Li3AlF6 (Pna21): theory against experiment

Formation energy. Calculations give -3.569 eV/atom with r2SCAN0, -3.474 eV/atom with r²SCAN and -3.505 eV/atom with r2SCAN+rVV10. In the lab it is -3383.6 kJ/mol, or -3.5069 eV/atom (formation enthalpy, 298 K).